Calculated properties

Compound, Space group, Case, Theory, Remark, Result
non-crystalline In–Ga–Zn oxide with [In]:[Ga]:[Zn] = 3:2:1, -, "O atom (neighbours In at 2.06 Å (which has 4 O), In at 2.21 Å (5 O), In at 2.21 Å (6 O), In at 2.37 Å (6 O); 2.76 Å from the defect) at an O vacancy (charge +2; the missing O was bonded to 4 In; nearest metals In at 2.2 Å, In at 2.4 Å, In at 2.5 Å, In at 2.5 Å and In at 3.0 Å)", r2SCAN with a full core hole, such values missed their lab check; a learned potential made the glass, O K-edge NEXAFS onset shift referenced to the same atom without the defect -1.24 eV; shift in the center of gravity of the O K-edge absorption relative to the same atom without the defect 0.21 eV
bare α-Al2O3(0001), -, "etch step *AlBr + *O + HBr(g) → *AlBr-Br + *O-H (HBr splitting its H-Br bond; once the site has reacted with 1 HBr), 1.37 nm² cell", rev-vdW-DF2//r2SCAN+rVV10, not checked against measurements, energy change on adsorption of the intact reactant (negative if bound) -0.94 eV
2H-MoSe2 (P63/mmc) with P on 1% of the Se sites (3.2×10²⁰ cm⁻³), -, "bulk layered crystal, periodic array of neutral dopants, at the undoped r2SCAN+rVV10 lattice, no spin-orbit coupling", TASK on r2SCAN+rVV10 geometries, "not checked against measurements; the mass is rough, as the band is strongly mixed", "v_doped/v_undoped (band velocity at the Fermi surface, supercell folding corrected) 0.89"
amorphous In-Ga-Zn oxide (In:Ga:Zn = 2:1:1), -, "O atom (bonded to 3 In; 3.94 Å from the defect) at an O vacancy with one H 3.7 Å away (charge -1; as H on metal; the missing O was bonded to 1 In, 1 Ga and 1 Zn; the metals nearest to the vacant site are In at 2.2 Å, In at 2.6 Å, Ga at 3.3 Å, Zn at 3.6 Å and Ga at 3.8 Å)", r2SCAN, "such values missed their lab check; a learned potential made the glass; it may ionize in a larger cell; metals trap two of the electrons, and in HSE06 such forms are almost never as stable as charge +1; includes a lasting rearrangement of the glass", ¹⁷O quadrupolar coupling constant C_Q 2.77 MHz; electric-field-gradient (EFG) asymmetry η 0.81
clean Ge(100)-p(2×2) with buckled dimers, -, "gain peak (mostly the rock of CH3 bonded to N; the higher in wavenumber of 2 such) in the infrared difference spectrum (after less before, reacting groups only, field normal to the surface, 20 cm-1 line width) of the step Hf(NEtMe)4 → Hf(NEtMe)3* + NEtMe*, simulation cell of 1.3 nm²", r2SCAN+rVV10, the product may have lower forms, harmonic vibrational wavenumber ν̃ 1231 cm^-1
a (110) superlattice of perovskite SrTiO3 and CaTiO3, -, "1 and 3 cation planes in turn, stress-free, space group Pcc2, pseudocubic axes a ≤ b", LDA, not checked against measurements, a-axis lattice constant 3.784 Å; lattice constant b 3.784 Å; unit-cell dimension c 3.826 Å; formula-unit volume 54.79 Å³; average cation–anion–cation bond angle between linked octahedra 156.5 degrees; maximum deviation of the cell angles from 90° 0.1 degrees
m-HfO2(010) between Mo(110) electrodes, -, Hf atom (bonded to 6 O at 2.10 to 2.29 Å and 1 N at 2.20 Å; bonded to the added N; 2.9 Å into the monoclinic HfO2(010) from the electrode's outer plane) at N on O's site (1.4 Å outside the electrode's outer plane) in a stack, r2SCAN, one small model of the interface, ground-state Bader charge of Hf 2.62 e; occupancy gain of the atom carrying the core hole (states within about ±1 eV of E_F) 0.38
bare GaAs(110), -, "band of the rock of CH3 bonded to Si (the highest in wavenumber of 3 such; 3 modes per cell) at the reacting site after the step SiMe3(NMe2) → SiMe3* + NMe2*, 1.4 nm² cell", r2SCAN+rVV10, the product may have lower forms, harmonic vibrational frequency (intensity-weighted average) 846 cm^-1; harmonic band position after H → D exchange 703 cm^-1
a-Ta2O5 with OH coverage of 4.7 nm⁻², -, "surface O atom (bonded to H and Ta, and to Ta of the adsorbate; level with the adsorbate-free surface's top heavy atom) beside the adsorbed product of the step O-Ta(NMe2)4* + H2O → O-Ta(NMe2)3(OH)* + HNMe2 (earlier: Ta(NMe2)5 binds at O-H and loses NMe2 as HNMe2), adsorbed at a surface density of 0.79 × 10¹⁴ per cm²", r2SCAN ΔSCF on r2SCAN+rVV10 geometries, "its lab check passed, but had no case like this; one small patch, and a learned potential made the glass; the surface is metastable, as it has a lower form; the product may have lower forms", "BE(O 1s) relative to E_vac of the surface prior to adsorption (single-line experimental calibration) 536.87 eV; O 1s relative binding energy (substrate line set to zero) 1.64 eV; O 1s CLS in the initial-state approximation, relative to the substrate peak 0.54 eV; screening component of the substrate-referenced oxygen 1s binding-energy shift 1.10 eV"
"hydroxylated (010) surface of β-Ga2O3 with terminal and bridging OH densities of 5.8 and 5.8 nm⁻², respectively", -, "reaction O-H* + ZrCp(NMe2)3 → O-Zr(C5H5)(NMe2)2* + HNMe2 (first ligand exchange), surface supercell of 1.37 nm²", r2SCAN+rVV10, -, ΔZPE‡ (transition state minus adsorbed state) -0.06 eV; ΔZPE of the transition state relative to the separated reactants -0.05 eV; zero-point energy correction to the adsorption energy before reaction 0.01 eV; ΔZPE of reaction (separated reactants → separated products) 0.01 eV
ordered Hf0.5Zr0.5O2, "Pc, monoclinic", "La-for-Hf substitution next to a N-for-O substitution (La_Hf–N_O), polar orthorhombic phase, Hf and Zr in alternate (001) planes, charge 0, on the O site with 2 Hf at 2.12 to 2.24 Å and 2 Zr at 2.15 to 2.26 Å, atom: N with 1 O at 1.52 Å, 1 Hf at 2.14 Å, 2 Zr at 2.14 to 2.40 Å and 1 La at 2.50 Å, part of the defect", PBEsol ΔSCF on r2SCAN geometries, such values missed their lab check, N 1s binding energy minus that of nitrogen substituting for oxygen in charge state -1 2.88 eV
melt-quenched amorphous InGaZnO4 (quench rate 3 K/ps), -, "O atom (of a hydroxyl; neighbours Ga at 1.85 Å (which has 4 O), Ga at 2.14 Å (5 O); H at 0.992 Å; 0.99 Å from the defect) at interstitial H (charge +1; as a hydroxyl; nearest metals Ga at 2.3 Å, Ga at 2.6 Å, In at 2.8 Å, In at 3.1 Å and In at 3.1 Å)", LAK with a full core hole on r2SCAN geometries, such values missed their lab check; a learned potential made the glass, O K-edge NEXAFS onset shift referenced to the same atom without the defect 1.40 eV; shift in the center of gravity of the O K-edge absorption relative to the same atom without the defect 0.80 eV
CuAu-I ordered In0.5Ga0.5As, "P-4m2, tetragonal", "vacancy-assisted diffusion of substitutional Se on As sites, an ordered alloy, path: the lowest for long-range travel within one plane, charge +2", HSE06, the pair may not be bound; a rival form or path lies close; not checked against measurements, "lowest principal value of the migration dipole tensor, P_saddle − ⟨P_ground⟩ with the ground state averaged over its orientations (positive when it dilates the lattice) -1.1 eV; ΔP_2 (ΔP_1 ≤ ΔP_2 ≤ ΔP_3), principal values of the saddle-point elastic dipole minus the orientation-averaged ground-state dipole, positive = expansive 0.7 eV; largest principal value of the saddle-point elastic dipole tensor relative to the orientationally averaged ground-state dipole tensor (positive for lattice expansion) 13.8 eV"
cadmium telluride, -, "Cu-for-Cd substitution (Cu_Cd), lowest-energy configuration for each charge state", DD-r2SCAN, not checked against measurements, "Ω_rel at q = 0 -21.6 Å³; lower bound over defect orientations of the formation energy change per unit tensile biaxial strain in the (001) plane, defect charge 0 -4 meV/%; max. slope of formation energy vs. (001) biaxial tensile strain across orientational variants of the defect, charge 0 58 meV/%; rate of change of the formation energy with uniaxial-stress tensile strain along [110], q = 0, lowest value over orientations -2 meV/%; rate of change of the formation energy with uniaxial-stress tensile strain along [110], q = 0, highest value over orientations 29 meV/%"
adsorbate-free monoclinic ZrO2(-111) surface, -, "ordered monolayer of the carboxylic acid C12H24O2 (R-COOH → RCOO* + H*, R = undecyl, H* on a surface anion), 2-molecule cell, 4.51 molecules/nm²", rev-vdW-DF2, this kind of calculation missed its lab check, "monolayer height, measured from the uncoated surface's highest atom to the molecules' highest atom with H omitted 12.8 Å"
"GaP:Si (F-43m, N_Si = 7.7×10²⁰ cm⁻³, 3.12% of P sites)", -, "without spin-orbit coupling, periodic arrangement of neutral dopant atoms, undoped bulk r2SCAN cell dimensions", r2SCAN, not checked against measurements, penetration of the Fermi level into the valence band of the impurity-free host with as many holes in a uniform negative background 0.215 eV
non-crystalline In–Ga–Zn oxide with [In]:[Ga]:[Zn] = 4:2:3, -, "O atom (bonded to 2 In, 1 Ga and 1 Zn; 3.85 Å from the defect) at an O vacancy holding one H (charge -1; as H on metal; the missing O was bonded to 2 In and 1 Ga; nearest metals In at 1.8 Å, In at 1.8 Å, Ga at 2.1 Å, In at 3.1 Å and Ga at 3.2 Å)", HSE06 on r2SCAN geometries, "such values missed their lab check; a learned potential made the glass; it may ionize in a larger cell; metals trap two of the electrons, and in HSE06 such forms are almost never as stable as charge +1", ¹⁷O quadrupolar coupling constant C_Q 2.56 MHz
"a-TiO2(001) (a = anatase), initially bare, with 5.5 O per nm² each replaced by 2 Cl", -, cell area 1.28 nm², HSE06//r2SCAN+rVV10, "a rebuilt layer, which a real surface needn't reach; the starting surface has a lower form", VBM of the upper half of the slab vs. vacuum -8.34 eV; E_LUMO − E_vac for the upper half of the slab -5.58 eV
O migration (inward) at TaSi2(10-12) (Si termination), -, "θ_O = 4.9 nm⁻² (5 atoms/cell), least-bound atom, IS: lowest subsurface minimum at depth ≤ 2.15 Å, FS: lowest minimum at depth 2.15–4.3 Å, rest of the adlayer still adsorbed", rev-vdW-DF2, "not checked against measurements; not the effective barrier, as the route passes a lower minimum that would trap the atom", "transition-state energy relative to the initial state, excluding zero-point energy 2.22 eV"
amorphous Ga-Zn oxide (Ga:Zn = 5:1), -, "O atom (bonded to 2 Ga and 1 Zn; 3.76 Å from the defect) at interstitial H (charge -1; as a hydroxyl; nearest metals Ga at 2.4 Å, Ga at 2.6 Å, Zn at 2.6 Å, Ga at 2.7 Å and Zn at 2.9 Å)", r2SCAN, "not checked against measurements; a learned potential made the glass; metals trap two of the electrons; includes a lasting rearrangement of the glass; without the cell's charged background, about 0.2 eV higher per unit of positive charge; with the core hole its sign may differ", "O 1s BE shift (initial state only) vs. mean O BE of the defect-free film -0.17 eV; initial-state contribution to the O 1s binding energy shift, referenced to the same atom with no defect present -0.01 eV"
ruthenium aluminide, "Pm-3m, cubic", "Pd randomly substituted for Ru, 11.8 defects per 100 lattice sites, i.e. 24% of the Ru sublattice", PBEsol, -, theoretical density 8.06 g/cm3; volume dilatation referred to a perfect lattice of as many sites (uncertain by no less than 0.5 percentage points) 1.0 %
zircon (ZrSiO4), -, "Y-for-Zr substitution next to the H interstitial (Y_Zr–H_i), lowest-energy configuration for each charge state", HSE06, the pair may not be bound; not checked against measurements, "CTL (0/-2) referenced to the valence band edge, cell volume changed hydrostatically by -1.5% 5.115 eV; CTL (0/-2) referenced to the valence band edge, cell volume changed hydrostatically by +1.5% 5.075 eV; defect level E(0/-2) − E_v, (001) biaxial strain of -2% 5.031 eV; defect level E(0/-2) − E_v, (001) biaxial strain of +2% 5.143 eV; (0/-2) charge transition level above the VBM at -1% strain under uniaxial stress along [100], most favorable defect orientation 5.084 eV; (0/-2) charge transition level above the VBM at +1% strain under uniaxial stress along [100], most favorable defect orientation 5.114 eV"
ordered Mg0.5Zn0.5Se, "P-4m2, tetragonal", "Re-for-Zn substitution (Re_Zn), alloy with ordered site occupancies", DD-RSH-CAM, -, "d_NN(Re–Se) at q = 0 2.57 Å; Δr(Re) from the lattice site, q = 0 0.09 Å"
individual Fe atom on an uncovered NiAl(110) substrate, -, -, r2SCAN+rVV10, this method missed its lab check on metal adatoms, "adatom adsorption energy, E_ads = E(slab+atom) − E(slab) − E(atom) -3.549 eV"
wurtzite GaN, P63mc, "As on N's site next to Fe on Ga's site, charge +1, spin 2, about C3v symmetry, nucleus: Fe with 3 N at 1.91 Å and 1 As at 2.30 Å, part of the defect and with the most spin", HSE06, "transition-metal guests' couplings missed their lab check; may be spin-contaminated; the orbital term is left out, and may be large", principal component of the ⁵⁷Fe hyperfine tensor (smallest in absolute value) -7.75 MHz; principal component of the ⁵⁷Fe hyperfine tensor (second largest in magnitude) -7.75 MHz; ⁵⁷Fe hyperfine A-tensor principal value (largest in magnitude) -16.5 MHz; ⁵⁷Fe Fermi contact hyperfine term due to core spin polarization -30.2 MHz
amorphous SiO2 with a surface OH concentration of 4.1 × 10¹⁴ cm⁻², -, "etch step (*O)2SiF2 + SF4(g) → (*O)SiF3 + *OSF3 (SF4 breaking the Si-O back bond; once the site has reacted with 1 HF), 1.45 nm² slab cell, reaction at the Si with starting bonds of 1.57 and 1.58 Å to F and 1.59 and 1.61 Å to O, of which the 1.61 Å one is cleaved", RPBE//r2SCAN+rVV10, "not checked against measurements; one patch of a glass that a learned potential made; one site of one small amorphous model; the surface is metastable, as it has a lower form", energy change on adsorption of the intact reactant (negative if bound) 0.02 eV; product energy relative to the separated reactants 0.29 eV; energy change on forming the product from the separated reactants at the most favourable site identified -0.13 eV
monoclinic (P21/c) HfO2 with Ca on 6.25% of the cation sites and compensating vacancies on 3.12% of the O sites, -, "clamped to the polar phase's (111) plane at +2% biaxial strain, in its own lowest orientation, one quasi-random Hf30Ca2O62 cell", r2SCAN+rVV10, not checked against measurements, film energy relative to the polar orthorhombic phase (Pca2_1) film 4.3 meV per formula unit
carbon interfacial diffusion at the coincidence-lattice interface of Cu(111) against W(110), -, "CSL-type match of 10:8 surface cells, in-plane rotation 5.3°, W strain -0.3% and -2.3%", PBEsol, the same calculation in r2SCAN missed its lab check; an idealized interface, E_seg relative to the most stable bulk Cu site (negative = bound) -1.86 eV
gas-phase dissociative ionization e⁻ + PMe2(SiMe3) → PMe(SiMe3)⁺ (rearranged) + CH3 + 2 e⁻, -, -, r2SCAN-D4//ωB97X-D3(BJ), not checked against measurements, thermochemical threshold E_th(0 K) 9.79 eV
W_2 supported on adsorbate-free hexagonal-phase La2O3(0001), -, lowest-energy 3D or upright configuration, r2SCAN+rVV10, -, smallest W-W separation within the cluster 2.13 Å; shortest distance to a surface O atom 2.43 Å; cluster charge by Bader (QTAIM) partitioning 0.19 e; total Hirshfeld spin moment of the cluster 0.7 Bohr magnetons; cluster–substrate binding energy excluding the relaxation of the detached cluster (positive = bound) 1.73 eV
"interfacial N dangling bond backed by three Ga, with H added, in Si3N4 on the polar faces of GaN", -, "d = 1.0 Å into GaN, interface 2: N-polar GaN(000-1)/Si3N4", HSE06, one site in one model; a lower structure may be missing; not checked against measurements, "energy change upon passivation, with atoms supplied by or released as H2 molecules and the Fermi energy at the center of the GaN bandgap (negative when exothermic) -2.31 eV"
gas-phase dissociation CuCl(PMe3) → Cu(PMe3) + Cl, -, -, CCSD(T)//ωB97X-D3(BJ), not checked against measurements, dissociation energy at 0 K 5.25 eV